compound & symmetry & case & method & calculated E$_{gap}$ [eV] & observed \\
\hline
W2Mo2Se7Te & P3m1 & - & WC & 0.6 & - \\
AuIn$_2$Sb$_2$ & P$\bar{3}$m1, no. 164 & at 0.5 GPa & GGA-PBEsol & 0.0 & - \\
CdZnCl$_4$ & - & freestanding sheet, +3% biaxial strain in its plane & HSE06@PBE & 5.2 & - \\
Pb$_2$SnTiO$_6$ & P4mm, no. 99 & started as Cm & GGA-PBEsol & 2.2 & - \\
SnS$_2$ (tin disulfide) & - & freestanding sheet & HSE06@PBE & 2.4 & - \\
Hf$_3$NbO$_8$ & Pm$\bar{3}$m, no. 221 & -1.5% biaxial strain in the (001) plane & r2SCAN meta-GGA & 0.0 & - \\
TiW & P2$_1$/m, no. 11 & - & r2SCAN meta-GGA & 0.0 & - \\
Li$_5$BiO & F$\bar{4}$3m, no. 216 & at 8 GPa & HSE06@PBE & 1.5 & - \\
K4CuAlF8 & C2/m & -1% biaxial strain in the (001) plane & PBEsol+D3(BJ) & 1.3 & - \\
delafossite YCuO2 & R-3m & at 1.5 GPa & HSE06 hybrid DFT & 4.0 & YCuO2 (phase not stated) at ambient pressure: optical gap 3.5 eV \\
InAlN$_2$ & P3m1, no. 156 & +3% uniaxial strain along [0001] & HSE06 hybrid DFT & 1.5 & Al0.5In0.5N (alloy, wurtzite, P63mc): optical gap 2.56 eV (film, sputtered on sapphire, degenerate n-type 10^20-10^21 cm-3, Burstein-Moss shifted) \\
Hf$_2$Ti$_3$SiCN$_3$ & Imm2, no. 44 & at 6 GPa & DFT-LDA & 0.0 & - \\
open-framework silicon (Si24) & - & - & DFT-LDA & 0.4 & band gap 1.35 eV (Si24, quasi-direct) \\
AlPS4 & P-42c & - & HSE06 hybrid DFT & 3.5 & - \\
InAuS$_3$ & C2/c, no. 15 & - & r2SCAN meta-GGA & 0.7 & - \\
CsO3Cl & R3m & +1.5% biaxial strain in the (11-20) plane & GLLB-SC & 8.3 & - \\